Compound, Case, Method, Remark, Result
"Si (001) (2×1 phase, H-capped elsewhere)", "band of the symmetric Si-H stretch of SiH3 bonded to Ge (one mode per cell) at the reacting site after the step SiH4(g) → SiH3* + H* (at the two atoms of one dimer (bare Ge and bare Ge)), simulation cell of 2.4 nm²", r2SCAN+rVV10, the product may have lower forms, mean length of the stretching bonds 1.484 Å; Cartesian force constant between the bond's two atoms (along the bond) 16.7 eV/Å²
α-cristobalite SiO2(101) with 4.9 single silanols per nm², "band of the C-C stretch of CH bonded to two C and Ru (mixed with the bend of CH bonded to two C and Ru; the higher in wavenumber of 2 such; one mode per cell) at the reacting site after the step O-H* + Ru(EtCp)(dmpd) → O-Ru(EtCp)* + Hdmpd (dmpd = 2,4-dimethylpentadienyl), 1.6 nm² cell", rev-vdW-DF2, the product may have lower forms, mean length of the stretching bonds 1.443 Å
β-Si3N4(0001) with NH2 and NH coverages of 6.0 and 6.0 nm⁻², "band of the N-H stretch of weakly hydrogen-bonded NH bonded to two Si (mixed with the N-H stretch of hydrogen-bonded NH bonded to two Si; one mode per cell) at the reacting site after the step Mo(CO)6 → Mo(CO)5* + CO, simulation cell of 1.5 nm²", rev-vdW-DF2, the product may have lower forms, mean length of the stretching bonds 1.026 Å
hydroxylated α-Al2O3(0001) slab bearing 15.3 bridging OH per square nanometer of surface, "band of the O-H stretch of hydrogen-bonded OH bonded to two Al (the 3rd highest in wavenumber of 3 such; one mode per cell) at the reacting site after the step O-H* + MoF6 → O-MoF5* + HF, simulation cell of 1.4 nm²", r2SCAN+rVV10, the product may have lower forms, mean length of the stretching bonds 0.967 Å; Cartesian force constant between the bond's two atoms (along the bond) 46.3 eV/Å²; hydrogen-bond length from H to O 1.96 Å